First-principles data

Within LAK, a neutral Si-on-Sn antisite in SnSi3 (Pmmn) (32-atom cell, Sn-rich) (remark: doubtful: it includes the strain energy of another functional's geometry) is found to have an E_form of -0.57 eV. Within HSE06, a neutral As vacancy (site 7 of 8) in In4Ga3AlAs8 (Pm) (32-atom cell, from the pure elements) (remark: doubtful: it includes the strain energy of another functional's geometry) is found to have an E_form of 3.11 eV. A neutral N interstitial in HfZr2MoN4 (P3m1) (32-atom cell, from the pure elements) was studied in r2SCAN+SOC (remark: doubtful: it includes the strain energy of another functional's geometry), where its E_form equals 1.78 eV. V(In)^{×} in trigonal Sn2InAg7Au2 (P3m1, #156) (48-atom cell, from the pure elements) was studied in r2SCAN+SOC (remark: doubtful: it includes the strain energy of another functional's geometry), where its E_form equals 0.07 eV. W(Zr)^{×} in rhombohedral ordered ZrW0.5Mo1.5 (R-3m, #166) (24-atom cell, from the pure elements) was studied in HSE06 (remark: doubtful: it includes the strain energy of another functional's geometry), where its E_form equals 1.78 eV. A neutral Cl vacancy in ReOCl4 (I4) (30-atom cell, from the pure elements) was studied in r²SCAN (remark: doubtful: it includes the strain energy of another functional's geometry), where its E_form equals 1.73 eV. Within PET-OMAD-S (machine-learned potential), a neutral Si vacancy (next to 5 Mo, 1 Si and 3 Zr) in Zr2Mo3Si4 (P21/c) (36-atom cell, from the pure elements) is found to have an E_form of 2.57 eV. Within r2SCAN+D3(BJ), V(O)^{×} (next to 2 Ti) in orthorhombic Ti2Mg2SrO7 (Imm2, #44) (24-atom cell, from the pure elements) is found to have an E_form of 6.49 eV. Ba(i)^{×} in cubic Sn3SrBa4O12 (Im-3m, #229) (40-atom cell, from the pure elements) was studied in r²SCAN, where its E_form equals -0.09 eV. Within GGA-PBEsol, V(Lu)^{×} (5-fold site) in monoclinic Lu4B3C4 (P2/m, #10) (44-atom cell, from the pure elements) is found to have an E_form of 5.87 eV. A neutral Pd-on-Rh antisite in MgRh2PdB (P4/mmm) (30-atom cell, from the pure elements) was studied in GGA-PBEsol, where its E_form equals -0.47 eV. Ca(In)^{×} in tetragonal In2Ni2Ca (I4/mmm, #139) (25-atom cell, from the pure elements) was studied in GGA-PBEsol, where its E_form equals 0.52 eV. B(i)^{×} in orthorhombic Nb3SiN (Cmcm, #63) (30-atom cell, from the pure elements) was studied in HSE06 (remark: doubtful: it includes the strain energy of another functional's geometry), where its E_form equals 1.98 eV. V(In)^{×} in cubic In6Zr (Fm-3m, #225) (28-atom cell, In-rich) was studied in WC (remark: doubtful: it includes the strain energy of another functional's geometry), where its E_form equals 0.26 eV. V(Sn)^{×} in a sheet of SnPdSe4 (36-atom cell, from the pure elements) was studied in HSE06, where its E_form equals 3.84 eV. V(La)^{×} in tetragonal SnPt3La (P4mm, #99) (30-atom cell, from the pure elements) was studied in r2SCAN+SOC (remark: doubtful: it includes the strain energy of another functional's geometry), where its E_form equals 4.80 eV.